crystal  method  remark  base-10 logarithm of the per-molecule reaction rate in s⁻¹ at 200 °C and p(co-reactant) = 100 Pa  base-10 logarithm of the per-molecule reaction rate in s⁻¹ at 300 °C and p(co-reactant) = 100 Pa  base-10 logarithm of the per-molecule reaction rate in s⁻¹ at 400 °C and p(co-reactant) = 100 Pa
gas-phase reaction VI4 + H2O → VI3(OH) + HI  transition-state theory on r²SCAN-D4//PBE0-D3(BJ)  not checked against measurements; the barrier from the reactants' complex may be much higher  -0.5  0.2  0.7